Simulation summary

formula & symmetry & case & functional & remark & result \\
\hline
W (tungsten) & #229 & unsupported (110) film with a thickness of 1.12 nm, made, 5 atomic layers, with 7 Cl atoms/nm² adsorbed in an ordered layer on the top face, 300 K, current along [1-1-1] & PBEsol on rescaled r2SCAN geometries & not checked against measurements; the adsorbed atoms are so close that they probably repel and overlap & ballistic conductance normalised to width 12.8 G₀/nm; ballistic conductance per unit cross-sectional area 0.890 ×10¹⁵ S/m²; per-area ballistic conductance ratio (G/A)/(G/A)_bulk 0.933; conductivity normalised by its bulk value at the same constant τ 0.628; ballistic conductance ratio G/G$_{clean}$ (same crystallographic direction) 0.725 \\
Pt2Si & I4/mmm & free-standing 1.65 nm thick (101) film, 15 atomic layers, both faces Pt-terminated and cut 0.82 Å above the next Si layer, 300 K, current along [1-1-1] & RPBE on rescaled r2SCAN geometries & not checked against measurements & ballistic conductance normalised to width 11.3 G₀/nm; ballistic conductance per unit cross-sectional area 0.526 ×10¹⁵ S/m²; per-area ballistic conductance ratio (G/A)/(G/A)_bulk 0.670; conductivity normalised by its bulk value at the same constant τ 0.505 \\